rhombohedral HgInPSe (R3m) was studied in r2SCAN, where its ΔEf equals -0.3 eV/atom.
tetragonal Cu8Ge (I4/mmm) was studied in r2SCAN-L (remark: doubtful: it includes the strain energy of another functional's geometry), where its ΔEf equals 0.0 eV/atom.
Within WC, tetragonal Y3NiAg2 (P4/mmm) (remark: doubtful: it includes the strain energy of another functional's geometry) is found to have a ΔEf of -0.4 eV/atom.
Within PBEsol, trigonal ordered Sn0.125Si0.375Ge0.5 (P3m1) is found to have a ΔEf of 0.1 eV/atom.
monoclinic KLaSn2O6 (C2/m) was studied in r2SCAN+D3(BJ) (remark: doubtful: it includes the strain energy of another functional's geometry), where its ΔEf equals -2.2 eV/atom.
Within revTPSS, tetragonal Ba3Hf2O7 (I4/mmm) (remark: doubtful: it includes the strain energy of another functional's geometry) is found to have a ΔEf of -3.3 eV/atom.
Nb2VS3 (R32) was studied in LDA, where its ΔEf equals -1.2 eV/atom.
Within HSE06, orthorhombic Ca3Ag2Zn (Cmmm) is found to have a ΔEf of -0.2 eV/atom.
Within PET-OMAD-S (machine-learned potential), NaCaCdBi (F-43m) is found to have a ΔEf of -0.5 eV/atom.
orthorhombic LiHSe (Ama2) was studied in r2SCAN, where its ΔEf equals -0.7 eV/atom.
trigonal MgScTa (P3m1) was studied in revTPSS, where its ΔEf equals 0.2 eV/atom.
CsClF6 (R-3) was studied in SevenNet-l3i5 (machine-learned potential), where its ΔEf equals -1.3 eV/atom.